Calculated properties

Crystal & Symmetry & Case & Theory & Remark & Surface formation energy [J m-2] \\
\hline
Co₂SrAs₂ & I4/mmm & (101) slab, 7.5 Å film & RPBE & doubtful: it includes the strain energy of another functional's geometry & 0.7 \\
ordered Sc₀.₅Ga₀.₅N & Fd3̄m & (001) slab, 10.9 Å film & DFT (PBE) & doubtful: it includes the strain energy of another functional's geometry & 0.8 \\